Simulation summary

Formula & Functional & Remark & Result \\
\hline
a single Ta adatom at an A step (with a square microfacet) of Rh(111) & transition-state theory on r2SCAN+rVV10 with PBEsol's prefactor & this method missed its lab check on barriers; the adatom is metastable, as it's lower once it enters or rearranges the surface; the slab's magnetism may be an artefact & rate per path of hopping on the terrace (25 °C) 410000 s⁻¹; rate per path of hopping on the terrace (100 °C) 9.3e+06 s⁻¹; rate per path of hopping on the terrace (250 °C) 3.3e+08 s⁻¹; rate per path of hopping on the terrace (400 °C) 2.4e+09 s⁻¹ \\
a single Au adatom at an A step (with a square microfacet) of Pd(111) & transition-state theory on RPBE with PBEsol's prefactor & the same calculation in r2SCAN+rVV10 missed its lab check on barriers; the slab's magnetism may be an artefact; only a scale, as the barrier is under 3 kT & rate per path of hopping on the terrace (250 °C) 1.3e+11 s⁻¹; rate per path of hopping on the terrace (400 °C) 2.1e+11 s⁻¹ \\
isolated Au adatom at the A-type step (square microfacet) of Hf(0001) & transition-state theory on r2SCAN+rVV10 with PBEsol's prefactor & this method missed its lab check on barriers; the slab's magnetism may be an artefact & rate per path of hopping on the terrace (25 °C) 5.9e+07 s⁻¹; rate per path of hopping on the terrace (100 °C) 4.5e+08 s⁻¹; rate per path of hopping on the terrace (250 °C) 4.5e+09 s⁻¹; rate per path of hopping on the terrace (400 °C) 1.6e+10 s⁻¹ \\